Simulation summary

* In2Pb3O6 [I4/mmm]: TM (remark: doubtful) effective mass of electrons 0.47 m_e
* MgPb3S4 [P4/mmm], +2% biaxial strain in the (001) plane: HSE06 hybrid DFT effective mass of electrons 0.18 m_e
* GeO2 [Ama2]: DFT (PBEsol) effective mass of electrons 0.50 m_e
* CH7F5N6O2S [P-1], at 3 GPa: HSE06+D3(BJ) effective mass of electrons 5.94 m_e
* CdCN2 [R-3m], -0.8% biaxial strain in the (0001) plane: GLLB-SC (remark: doubtful) effective mass of electrons 0.73 m_e
* Cs2Ge2Se5 [P2_1/c]: DFT (PBEsol) effective mass of electrons 0.42 m_e
* C5H9I4Hg2NO2 [P1]: DFT-LDA effective mass of electrons 0.78 m_e
* Be2Hg2MgTe5 [R3m], at 1 GPa: DFT (PBEsol) effective mass of electrons 0.08 m_e
* C18H8N4O2 [C2/m], at 1 GPa: rVV10 (remark: doubtful) effective mass of electrons 1.26 m_e
* PdRb2BrCl2I [Amm2]: DFT (PBEsol) effective mass of electrons 0.68 m_e
* TiAl2BaO6 [I-42m]: DFT (PBEsol) (remark: doubtful: two programs disagree under PBEsol) effective mass of electrons 1.42 m_e
* PtS2Cl6 [P-1], at 1 GPa: r2SCAN+rVV10 (remark: doubtful) effective mass of electrons 0.76 m_e
* AuCs3Ge4 [Pmmn], -1.5% uniaxial strain along [010], other dimensions held: r2SCAN meta-GGA effective mass of electrons 0.69 m_e
* B1 ZnO, -0.5% uniaxial strain along [111]: HSE06 hybrid DFT effective mass of electrons 0.23 m_e [lab value: unstrained ZnO (phase not stated): electron mass = 0.27 m_e (4 K)]
* AlIn5As2P4 [P1]: HSE06 hybrid DFT effective mass of electrons 0.09 m_e
* In2GaAl2N5 [I-4m2]: DFT (PBEsol) effective mass of electrons 0.15 m_e